bare AlN(10-10), N atom (in C6H14N; bonded to 2 C, and to Al of the surface) of the adsorbed product of the step SiH3(NiPr2) → SiH3* + NiPr2*, coverage 1.08 per nm² | HSE06 ΔSCF on r2SCAN+rVV10 geometries (remark: not checked against measurements; the product may have lower forms) | N 1s binding energy shift relative to N bonded to 2 C and Si in gas-phase SiH₃(NiPr₂): -1.04 eV
α-cristobalite SiO2(101) with 2.4 OSiMe3 and 2.4 OH per nm², N atom (in a molecule with no bond to the surface; bonded to 2 C and Hf; one of 4 alike) of intact adsorbed Hf(NEt2)4, coverage 0.61 per nm² | r2SCAN ΔSCF on r2SCAN+rVV10 geometries (remark: not checked against measurements; one of several forms of this termination) | core-level shift of N 1s, referenced to N bonded to 2 C and Hf in isolated gas-phase Hf(NEt2)4: -0.74 eV | initial-state part of the N 1s shift (relative to N bonded to 2 C and Hf in gaseous Hf(NEt2)4): -0.13 eV | final-state (screening) part of the N 1s shift (relative to N bonded to 2 C and Hf in gaseous Hf(NEt2)4): -0.61 eV
hydroxylated monoclinic ZrO₂(001) surface (7.5 bridging OH/nm²), N atom (in C4H13HfN2O; bonded to 2 C and Hf; one of 2 alike) of the adsorbed product of the step O-Hf(NMe2)3* + H2O → O-Hf(NMe2)2(OH)* + HNMe2 (earlier: Hf(NMe2)4 binds at O-H and loses NMe2 as HNMe2), θ = 0.93 nm⁻² | PBEsol ΔSCF on r2SCAN+rVV10 geometries (remark: not checked against measurements; the product may have lower forms) | N 1s core-level shift with respect to N bound to 2 C and Hf in gas-phase Hf(NMe2)4: -0.63 eV
(1̄11)-oriented monoclinic HfO₂ after surface hydroxylation (2.3 × 10¹⁴ terminal and 2.3 × 10¹⁴ bridging OH groups/cm²), N atom (in C6H18N3Sn; bonded to 2 C and Sn) of the adsorbed product of the step O-H* + Sn(NMe2)4 → O-Sn(NMe2)3* + HNMe2, θ = 0.76 nm⁻² | r2SCAN ΔSCF on r2SCAN+rVV10 geometries (remark: not checked against measurements; the product may have lower forms) | N 1s core-level shift relative to N bonded to 2 C and Sn in gas-phase Sn(NMe2)4: -0.44 eV | initial-state N 1s CLS (ref.: N bonded to 2 C and Sn in gas-phase Sn(NMe2)4): 0.41 eV | screening contribution to the N 1s binding-energy shift relative to N bonded to 2 C and Sn in tetrakis(dimethylamido)tin vapour: -0.85 eV